- the gas-phase ligand exchange TiI4 + Al(C2H5)3 → Ti(C2H5)I3 + Al(C2H5)2I: PBE0-D3(BJ)//ωB97X-D3(BJ) (remark: not checked against measurements) transition-state enthalpy at 298 K (relative to the separated reactants, singlet path, step 1 of 2) -21.3 kJ/mol
- O2_i molecule in a-In-Ga-Zn-O at an In:Ga:Zn atomic ratio of 4:1:1, at a site beside a void where it rests at charge 0 as a triplet O2 molecule, with O bonded to In at 2.49 Å, and O bonded to no metal, Fermi level at the conduction band minimum, against O2 gas: HISS (remark: a learned potential made the glass; not checked against measurements, and a related check on crystals missed; without dispersion; one site in one model; includes a lasting rearrangement of the glass) formation energy (charge -1) 0.28 eV
- tetragonal PbTiO3 (space group P4mm), interstitial Al: r²SCAN (remark: a lower state may be missing) unpaired electrons (charge +3) 0.0, unpaired electrons (charge +2) 1
- Sc,V-codoped polar orthorhombic ZrO2 (Pca2₁) with 6.25% Sc and 6.25% V on the cation sites, stress-free, one quasi-random Zr28Sc2V2O64 cell: r2SCAN+rVV10 (remark: not checked against measurements) Hill bulk modulus 177 GPa, Hill shear modulus 86 GPa
- 3R-MoS2 (space group R3m), Al on Mo's site: HSE (remark: a charge may not be stable; not checked against measurements) lowest stable charge -3 e
- aqueous half-reaction [Cu(C3H2O4)2(H2O)]²⁻ + e⁻ ⇌ [Cu(C3H2O4)2(H2O)]³⁻, ligand, in any protonation state: malonate: PBE0-D3(BJ)/SMD//B3LYP-D4 with no outer waters and a literature proton hydration energy (remark: the same calculation in ωB97M-V/SMD missed its lab check; the method's mean absolute error on like measurements is 0.38 V) standard reduction potential vs SHE -0.68 V
- wurtzite ZnO (space group P63mc), Cu on Zn's site next to a vacancy of Zn, charge 0, spin 3/2, about C1 symmetry, nucleus: Cu with 4 O at 1.82 to 1.94 Å, part of the defect and with the most spin: PBEsol on HSE06 geometries (remark: transition-metal guests' couplings missed their lab check; another electronic state than HSE06's; sensitive to the k-mesh; rough, as it's sensitive to the k-mesh; the orbital term is left out, and may be large) axial ⁶³Cu hyperfine coupling b (A∥ = a + 2b) 31.3 MHz
- gas-phase reaction [ZnHI]2 → 2 ZnHI: a collision-limit estimate on PBE0-D3(BJ) (remark: not checked against measurements) log10 of an upper bound on the high-pressure rate constant in s⁻¹ (200 °C) 8.9, log10 of an upper bound on the high-pressure rate constant in s⁻¹ (300 °C) 10.3, log10 of an upper bound on the high-pressure rate constant in s⁻¹ (400 °C) 11.2
- gas-phase reaction WCl5(OSiMe3) → WCl5 + OSiMe3: a collision-limit estimate on ωB97M-V//PBE0-D3(BJ) (remark: not checked against measurements; unsure, as CCSD(T) disagrees; spin-orbit coupling is treated only roughly) log10 of an upper bound on the high-pressure rate constant in s⁻¹ (200 °C) -15.2, log10 of an upper bound on the high-pressure rate constant in s⁻¹ (300 °C) -9.1, log10 of an upper bound on the high-pressure rate constant in s⁻¹ (400 °C) -4.8
- α-cristobalite SiO2(101) with 4.9 single silanols per nm², Hf atom (in C8H12HfNO2; bonded to N, 2 O and 5 C, and to O of the surface) of the adsorbed product of the step O-Hf(C5H5)(NMe2)2* + HCOOH → O-Hf(C5H5)(NMe2)(O2CH)* + HNMe2 (earlier: HfCp(NMe2)3 binds at O-H and loses NMe2 as HNMe2), coverage 0.61 per nm²: r2SCAN ΔSCF on r2SCAN+rVV10 geometries (remark: not checked against measurements; the product may have lower forms; less sure for a transition metal in a compound) core-level Hf 4f7/2 binding-energy shift (relative to Hf bonded to 3 N and 5 C in gaseous HfCp(NMe2)3) 1.23 eV, initial-state part of the Hf 4f7/2 shift (relative to Hf bonded to 3 N and 5 C in gaseous HfCp(NMe2)3) 1.57 eV, final-state (screening) part of the Hf 4f7/2 shift (relative to Hf bonded to 3 N and 5 C in gaseous HfCp(NMe2)3) -0.34 eV
- ZrO2 (Pca2₁), (001) film at -3% biaxial strain, single domain, axis 1 the long one and 3 along the polarization as counted from fluorite: GGA-PBEsol (remark: not checked against measurements) piezoelectric constant e31 -0.58 C/m², piezoelectric constant e32 -2.05 C/m², piezoelectric constant e15 0.01 C/m², piezoelectric constant e24 0.96 C/m²
- atomic H adsorbed on Mo/Si-terminated tetragonal MoSi2(110): rev-vdW-DF2 (remark: this method missed its lab check) formation energy (against H2(g)) -0.23 eV
- interstitial O in amorphous In-Ga-Zn oxide (In:Ga:Zn = 10:1:1), at a site where it rests at charge 0 as a peroxide ion, with O bonded to In at 2.12 Å, Ga at 2.15 Å, and O bonded to In at 2.17 Å, In at 2.18 Å: DD-PBE0 (remark: a learned potential made the glass; not checked against measurements, and a related check on crystals missed; a single hole may be bound too weakly; one site in one model; a lower form of another sort isn't counted) effective correlation energy U -0.71 eV
- titanium at the Σ5 (310)[001] symmetric tilt grain boundary in fcc copper, substituting for Cu 2.1 Å from the boundary plane, one solute atom per 0.81 nm²: r²SCAN (remark: this method missed its lab check) segregation energy from a substitutional site in bulk Cu (negative if bound) -0.21 eV
- perovskite-phase BaTiO3 with Sn occupying 6 of the Ti sites in 8 formula units, one quasi-random cell, stress-free, space group P4mm, pseudocubic axes a ≤ b ≤ c: r2SCAN+rVV10 (remark: not checked against measurements; includes local shifts around the defects) mean polar displacement of Ti along a 0.000 Å, mean polar displacement of Ti along b 0.000 Å, mean polar displacement of Ti along c 0.150 Å, ionic polarization from formal charges 6.2 μC/cm²
- reaction CrOCl3(g) + e⁻ → CrOCl2⁺(g) + Cl(g) + 2e⁻: ωB97M-V//ωB97X-D3(BJ) (remark: not checked against measurements) thermochemical threshold energy at 0 K 12.70 eV
- hafnia (HfO2), struck O lattice atom, monoclinic baddeleyite structure, axes a < b < c, β = 99°, bonded to 4 Hf, 192-atom cell at 0 K, kicked about 3° off [010], 48° from pointing at a bonded neighbour, on a line that passes 0.4 Å from the O atom 2.7 Å ahead, one trajectory after a recoil of 24.8 eV: r²SCAN (remark: not checked against measurements; may be off, as a trajectory didn't conserve energy well) potential energy over the perfect crystal's (at the trajectory's highest frame) 18.29 eV
- Ga substituting for one Ta atom at a depth of 0.8 Å in Si-terminated TaSi2(10-12), Ga relaxes off the site: r2SCAN+rVV10 on rescaled rev-vdW-DF2 geometries (remark: the same calculation in rev-vdW-DF2 missed its lab check on pure metals) substitution energy (Ga taken from gaseous GaH3 minus 3/2 H2, Ta returned to solid Ta) 0.43 eV, segregation energy (from the like site 4.2 Å deep, negative if this site is favored) -2.28 eV
- gaseous AuI2, name: gold diiodide: ωB97M-V//ωB97X-D3(BJ) I 5p share of the orbital emptied by vertical ionization 92 %, Au 5d share of the orbital emptied by vertical ionization 8 %, root-mean-square radius of the orbital emptied by vertical ionization 2.8 Å
- gas-phase reaction SiH(NMe2)3 + NH3 → Si(NH2)(NMe2)3 + H2: ωB97M-V//PBE0-D3(BJ) (remark: not checked against measurements; the barrier from the reactants' complex may be much higher) activation enthalpy at 298 K (one step, from separated reactants) 165.9 kJ/mol, Gibbs energy of activation at 298 K and 1 bar (one step, from separated reactants) 214 kJ/mol, Gibbs energy of activation at 500 K and 1 bar (one step, from separated reactants) 247 kJ/mol, Gibbs energy of activation at 700 K and 1 bar (one step, from separated reactants) 278 kJ/mol
- perovskite compound SrSnO3, (001) film at -2% biaxial strain, space group P21/m, pseudocubic axes a ≤ b: r2SCAN+rVV10 (remark: this method missed its lab check; r2SCAN+rVV10 missed a lab check of how strain shifts anatase's soft mode) soft-mode frequency along a 154 cm-1, soft-mode frequency along b 148 cm-1, soft-mode frequency along c 222 cm-1, soft-mode share of the ionic permittivity along a 0.28, soft-mode share of the ionic permittivity along b 0.25, soft-mode share of the ionic permittivity along c 0.10
- gas-phase reaction Ge(SiH3)4 → Ge(SiH3)3 + SiH3: ωB97M-V//PBE0-D3(BJ) bond dissociation enthalpy at 298 K 290.3 kJ/mol, Gibbs energy of reaction at 298 K and 1 bar 238 kJ/mol, Gibbs energy of reaction at 500 K and 1 bar 201 kJ/mol, Gibbs energy of reaction at 700 K and 1 bar 164 kJ/mol
- N_i at the (111) twin boundary in MnP-type NiSi, one solute atom per 1.14 nm²: GGA-PBEsol (remark: not checked against measurements; the cut leaves faces that lie above the crystal's plain ones) Rice-Wang change in the work of separation per solute atom (negative if embrittling) (solute at its most stable site on either fracture surface) -1.41 eV
- orthorhombic Ni5Al3 (space group Cmmm, No. 65), with the a axis shorter than b: RPBE + Boltzmann transport (remark: the same calculation in r2SCAN missed its lab check) phonon-limited resistivity at 295 K (along a) 13.2 μΩ cm, phonon-limited resistivity at 295 K (along b) 20.3 μΩ cm, phonon-limited resistivity at 295 K (along c) 12.7 μΩ cm, phonon-limited resistivity at 295 K (averaged over directions) 14.8 μΩ cm